Calculated properties

crystal & space group & method & remark & ΔE$_{f}$ [eV/atom] & lab value \\
\hline
Sb$_{2}$Sn$_{2}$Sr & R$\bar{3}$m & hybrid DFT (HSE06) & doubtful: it includes the strain energy of another functional's geometry & -0.39 & - \\
Ru2PdSi2 & P4/mbm & SevenNet-0 (machine-learned potential) & - & -0.59 & - \\
GaInN$_{4}$ZnZr & Pm & DFT-PBEsol & - & -0.52 & - \\
InSiSrZn$_{2}$ & I4mm & LAK & doubtful: it includes the strain energy of another functional's geometry & -0.26 & - \\
BaCa$_{2}$Si$_{2}$Sr & Pmn2$_{1}$ & SevenNet-l3i5+D3(BJ) (machine-learned potential) & - & -0.48 & - \\
BiLaO$_{6}$Ti & P312 & DFT-PBEsol & - & -2.38 & - \\
BeP$_{2}$Rb$_{4}$ & R$\bar{3}$m & PET-MAD-S 1.6 (machine-learned potential) & - & -0.48 & - \\
Ag$_{2}$GeMgS$_{4}$ & I$\bar{4}$2m & DFT-PBEsol & - & -0.54 & - \\
Cl$_{5}$Cs$_{3}$Li$_{2}$ & Imm2 & DFT-PBEsol & - & -1.97 & - \\
YBO2S & Cmc21 & r2SCAN+D3(BJ) & - & -2.81 & - \\
NbZr2Zn3 & P4/mmm & r2SCAN+rVV10 & - & -0.20 & - \\
CuHfZn & P$\bar{6}$m2 & hybrid DFT (HSE06) & doubtful: it includes the strain energy of another functional's geometry & -0.10 & - \\
AgCa$_{2}$Sb & Fm$\bar{3}$m & DFT (LDA) & - & -0.74 & - \\
Be$_{4}$Se$_{3}$Te & Amm2 & DFT (r2SCAN) & - & -0.73 & - \\
Hf3Ti2SSe9 & P3m1 & vdW-DF2 & - & -1.29 & - \\
C$_{2}$Sb$_{2}$Ti$_{3}$V & P3m1 & hybrid DFT (HSE06) & doubtful: it includes the strain energy of another functional's geometry & -0.71 & - \\
SiC & Imm2 & hybrid DFT (HSE06) & - & 0.44 & SiC (phase not stated): formation enthalpy = -67 kJ/mol (298 K) \\
AgNiZr$_{2}$ & Fm$\bar{3}$m & DFT (r2SCAN) & - & -0.06 & - \\
AgBa$_{2}$Bi$_{2}$Cu & P$\bar{6}$m2 & MACE-MPA-0 (machine-learned potential) & - & -0.59 & - \\
NaGaGeSe4 & I-4 & SCAN & - & -0.67 & - \\
MgCd4SeTe4 & Imm2 & DFT (LDA) & doubtful: it includes the strain energy of another functional's geometry & -0.49 & - \\
Be$_{3}$CdS$_{3}$Se & R3m & BEEF-vdW & - & -0.80 & - \\
Rb2PtH4 & I4/mmm & DFT (r2SCAN) & - & -0.48 & - \\
Hf$_{3}$W$_{2}$ & R$\bar{3}$m & DFT (LDA) & - & 0.03 & - \\